Simulation summary

## La₆IrO₁₂ [R3̄, no. 148], +1.6% strain applied along the [0001] axis
HSE06 hybrid DFT results
strain averaged over the two transverse directions: -0.450 %

## ilmenite-type NiTiO₃, -1% strain applied along the [0001] axis
HSE06 hybrid DFT results
remark: not the ground state
strain averaged over the two transverse directions: 0.227 %

## Zr₃S₂Se₄ [R3, no. 146], -1% strain applied along the [0001] axis
r²SCAN+D3(BJ) results
strain averaged over the two transverse directions: 0.058 %

## AlSb [P4₂/mnm, no. 136], -1% strain applied along the [110] axis
r2SCAN meta-GGA results
strain averaged over the two transverse directions: 0.306 %